DFT results

Compound & Space group & Functional & Enthalpy of formation [eV per atom] & measured \\
\hline
calcium fluoride (CaF2) & Pnma & DFT-PBEsol & -3.92 & CaF2 (Fm-3m): formation enthalpy = -290.3 kcal/mol, or -4.196 eV/atom \\
Mg3Y3PtSi2 & P-62m & r2SCAN+SOC & -0.84 & - \\